According to r2SCAN with HSE06 band edges, an Oᵢ center in Bi₁₄Mo₅O₃₆ (C2, No. 5) (remark: further charges may be stable) has a transition level above valence band (0/-2) of 1.30 eV and a transition level below conduction band (0/-2) of 2.34 eV.